revTPSS gives ScOs2 (space group P63/mmc) a cell length a of 5.168 angstrom and a c lattice constant of 8.468 angstrom. In the lab, it shows a = 5.179, c = 8.484 Å (C14).
optB86b-vdW gives H3PO4 (space group P21/c) a ΔEf of -1.6 eV atom⁻¹. In experiments on H3PO4 (P21/c), the formation enthalpy is -1279 kJ/mol (298.15 K).